wurtzite Zn0.67Mg0.33O containing 16.7 at.% calcium relative to total cations, σ = 0, Zn24Mg16Ca8O48 SQS (one configuration), homogeneous P reversal, wurtzite → h-BN-like → inverted wurtzite; DFT-r2SCAN (remark: not checked against measurements; probably an upper bound); activation barrier for ferroelectric switching: 31.6 meV per formula unit
polar orthorhombic (Pca21) Hf0.5Zr0.5O2 with Be on 3.12% of the cation sites and compensating vacancies on 1.56% of the O sites, (111) film at 0% biaxial strain, one quasi-random Zr16Hf15BeO63 cell, uniform polarization reversal through the tetragonal structure; DFT (LDA) (remark: not checked against measurements; the tetragonal structure is distorted); activation barrier for ferroelectric switching: 38.7 meV per formula unit; energy of the switched state referenced to the as-built state, dopants staying on the same sites: 15.9 meV per formula unit; ferroelectric polarization P_s along c, half of the total reversal 2P_s: 49.1 μC/cm2
Y/F co-substituted polar orthorhombic Hf0.5Zr0.5O2, Y at 3.12% of the cation sublattice and F at 1.56% of the anion sublattice, zero stress, single Zr16Hf15YO63F SQS, homogeneous polarization switching via the tetragonal phase; r²SCAN+rVV10 (remark: not checked against measurements); activation barrier for ferroelectric switching: 60.4 meV per formula unit; energy of the switched state referenced to the as-built state, dopants staying on the same sites: 4.5 meV per formula unit; ferroelectric polarization P_s along c, half of the total reversal 2P_s: 51.9 μC/cm2
wz-GaN:Ca,Hf with 8.33% Ca and 8.33% Hf as percentages of all cation sites, (0001) thin film, -2% epitaxial strain, one Ga40Ca4Hf4N48 SQS supercell, lowest unconstrained path found for ferroelectric switching of 48 f.u.; HSE06 on r²SCAN+rVV10 geometries (remark: not checked against measurements); activation barrier for ferroelectric switching: 102.0 meV per formula unit
polar orthorhombic (Pca21) HfO2 with N on 3.12% of the anion sites and compensating vacancies on 1.56% of the O sites, (111) film at 0% biaxial strain, Hf32O61N2 cell, uniform polarization reversal through the tetragonal structure; HSE06 on r²SCAN+rVV10 geometries (remark: not checked against measurements); activation barrier for ferroelectric switching: 67.7 meV per formula unit
polar orthorhombic (Pca21) HfO2 with Sr on 6.25% of the cation sites and Nb on 12.5% of the cation sites, 0 GPa, one Hf26Nb4Sr2O64 quasirandom supercell, lowest of the unconstrained ferroelectric switching paths found, 32 formula units; DFT-PBEsol (remark: not checked against measurements); activation barrier for ferroelectric switching: 28.2 meV per formula unit
polar orthorhombic (Pca21) ZrO2 with Zn on 3.12% of the cation sites and compensating vacancies on 1.56% of the O sites, (111) thin film, +2% epitaxial strain, one Zr31ZnO63 SQS supercell, lowest unconstrained path found for ferroelectric switching of 32 f.u.; DFT-PBEsol (remark: not checked against measurements); activation barrier for ferroelectric switching: 9.3 meV per formula unit
polar orthorhombic (Pca21) Hf0.5Zr0.5O2 with Y on 12.5% of the cation sites and W on 6.25% of the cation sites, zero stress, single Hf13Zr13Y4W2O64 SQS, homogeneous polarization switching via the tetragonal phase; DFT-r2SCAN (remark: not checked against measurements); activation barrier for ferroelectric switching: 22.6 meV per formula unit; energy of the switched state referenced to the as-built state, dopants staying on the same sites: 2.3 meV per formula unit; ferroelectric polarization P_s along c, half of the total reversal 2P_s: 46.2 μC/cm2